First-principles data

Formula & Symmetry & System & Functional & Remark & Calculated gap between filled and empty levels [eV] \\
\hline
monoclinic Ni5Nb3Sb5 & C2, monoclinic & point defect Ni_Nb^0 (site 2 of 2), calculated in a cell of 26 atoms & DFT (r2SCAN) & doubtful: the moment doesn't fit the electron count, so bands are partly filled on this k-mesh & 0.000 \\